First-principles data

PBE+D3 gives fergusonite LaNbO4 (C2/c) a clamped-ion dielectric permittivity ε(∞) of 4.75.